Computed values

With r²SCAN+rVV10 on rev-vdW-DF2 geometries, we obtain for an ordered monolayer of the phosphonic acid C6H6F9O3P (R-PO(OH)2 → RPO3H* + ½ H2, R = 1H,1H,2H,2H-perfluorohexyl) on clean Ir(111) single-crystal surface (2.62 molecules per nm², 1 per cell) (remark: this kind of calculation missed its lab check; such changes were mostly too negative) a change in work function on coating of 0.11 eV.
With rev-vdW-DF2, we obtain for an ordered monolayer of the sulfonic acid C6H6O3S (R-SO3H → RSO3* + ½ H2, R = phenyl) on clean Al(111) single-crystal surface (4.15 molecules per nm², 2 per cell) (remark: this kind of calculation missed its lab check; such changes were mostly too negative; a thicker slab binds a little more weakly) a change in work function on coating of -1.73 eV.
Calculations on an ordered monolayer of the thiol C10H5F17S (R-SH → RS* + H*, R = 1H,1H,2H,2H-perfluorodecyl, H* on a surface anion) on bare (100) surface of MgO (3.79 molecules per nm², 2 per cell) with BEEF-vdW on rev-vdW-DF2 geometries (remark: this kind of calculation missed its lab check; such changes were mostly too negative; protons moved, so the layer isn't quite the equation's product) yield a change in work function on coating (the step in the vacuum level, with no band bending) of 2.16 eV.
With optB88-vdW on rev-vdW-DF2 geometries, we obtain for an ordered monolayer of the carboxylic acid C9H18O2 (R-COOH → RCOO* + ½ H2, R = octyl) on bare (110) surface of RuAl (5.32 molecules per nm², 2 per cell) (remark: this kind of calculation missed its lab check; r2SCAN+rVV10's magnetism here may be an artefact; such changes were mostly too negative; noisy by about 0.05 eV) a change in work function on coating of -1.36 eV.